First-principles data

trigonal Al$_{3}$Ni$_{2}$ (P-3m1), I in an interstitial position, competing low-energy geometry, I_Al plus the kicked-out Al in an off-lattice position, I coordination: 5 Ni + 6 Al, d(I–nearest ideal Al site) = 0.28 Å
functional: r²SCAN
minimum I-Ni distance: 2.42 Å
minimum I-Al distance: 2.80 Å